At the r2SCAN+D3(BJ) level, antifluorite dimagnesium germanide (1 1 1) in Fm-3m, #225 (slab thickness = 14.7 Å) (remark: doubtful: it includes the strain energy of another functional's geometry) shows a surface energy of 0.8 J/m2. At the HISS level, cubic MgRhSb (1 1 0) in F-43m, #216 (slab thickness = 10.9 Å) (remark: doubtful: it includes the strain energy of another functional's geometry) shows a surface energy of 1.1 J/m2. At the N12 level, the (110) surface of YbB6 in Pm-3m (5.8 Å film) (remark: doubtful: it includes the strain energy of another functional's geometry) shows a surface energy of 3.1 J/m2. According to DFT-r2SCAN, tetragonal MoO6Sc2 (0 0 1) in P42/mnm, #136 (slab thickness = 13.9 Å) has a surface energy of 1.5 J/m2. At the r2SCAN+SOC level, tetragonal Ba2MgSr (1 1 0) in P4/mmm, #123 (slab thickness = 9.2 Å) shows a surface energy of 0.4 J/m2. At the DFT-r2SCAN level, the (010) surface of FeTa2O6 in C2/m (5.6 Å film) shows a surface energy of 1.1 J/m2. According to PET-OMat-S (machine-learned potential), the (11-20) surface of TbPtP in P-6m2 (10.2 Å film) has a surface energy of 1.4 J/m2. According to DFT-PBEsol, tetragonal Ge2Pd2Y (1 0 0) in I4/mmm, #139 (slab thickness = 8.4 Å) has a surface energy of 1.5 J/m2. According to DFT-r2SCAN, the (110) surface of Hf3Mn2Ag in P4/mmm (6.6 Å film) (remark: doubtful: it includes the strain energy of another functional's geometry) has a surface energy of 1.8 J/m2. According to DFT-PBEsol, tetragonal Ge2LaPtRh (1 0 0) in P4/nmm, #129 (slab thickness = 6.4 Å) has a surface energy of 1.5 J/m2. According to PET-OMat-S (machine-learned potential), cubic BaGaPt (0 0 1) in P213, #198 (slab thickness = 13.6 Å) has a surface energy of 0.6 J/m2. According to DFT-HSE06, tetragonal Au2Y (0 0 1) in I4/mmm, #139 (slab thickness = 17.9 Å) (remark: doubtful: it includes the strain energy of another functional's geometry) has a surface energy of 1.3 J/m2. According to HISS, tetragonal Cu2V (1 1 0) in I4/mmm, #139 (slab thickness = 8.8 Å) (remark: doubtful: it includes the strain energy of another functional's geometry) has a surface energy of 1.9 J/m2. At the DFT (LDA) level, the (0 1 0) face of orthorhombic GaS (gallium monosulfide) in Pnnm, #58 (slab thickness = 9.3 Å) (remark: doubtful: it includes the strain energy of another functional's geometry) shows a surface energy of 1.1 J/m2. According to DFT-PBEsol, monoclinic Al4As3InSb2 (1 0 0) in C2, #5 (slab thickness = 18.8 Å) has a surface energy of 1.1 J/m2. At the DFT-r2SCAN level, the (110) surface of ScNiCu in I4mm (6.8 Å film) shows a surface energy of 1.3 J/m2. According to MACE-MPA-0 (machine-learned potential), trigonal Cu2Ga2LaMg (10-10) in P-3m1, #164 (slab thickness = 11.0 Å) has a surface energy of 1.1 J/m2. At the SOGGA level, rhombohedral CuRh4Sc3 (10-10) in R-3m, #166 (slab thickness = 6.4 Å) (remark: doubtful: it includes the strain energy of another functional's geometry) shows a surface energy of 2.2 J/m2. At the PET-OMat-S (machine-learned potential) level, hexagonal GaZr2 (10-10) in P63/mmc, #194 (slab thickness = 4.2 Å) shows a surface energy of 1.7 J/m2. At the DFT-r2SCAN level, tetragonal ordered NaBr0.2I0.8 (1 0 0) in I4/mmm, #139 (slab thickness = 9.0 Å) shows a surface energy of 0.2 J/m2. At the PBEsol+D3(BJ) level, the (100) surface of Ca2CuF8 in C2/m (4.4 Å film) (remark: doubtful: it includes the strain energy of another functional's geometry) shows a surface energy of 0.8 J/m2. According to DFT (LDA), the (11-20) surface of GaBP2 in P3m1 (5.2 Å film) (remark: doubtful: it includes the strain energy of another functional's geometry) has a surface energy of 0.8 J/m2. At the DFT-PBEsol level, orthorhombic AuCu2Zn (1 1 0) in Pmmm, #47 (slab thickness = 4.4 Å) shows a surface energy of 1.2 J/m2. According to r2SCAN+D3(BJ), rhombohedral Al2As5B2In (11-20) in R3m, #160 (slab thickness = 5.7 Å) has a surface energy of 0.6 J/m2.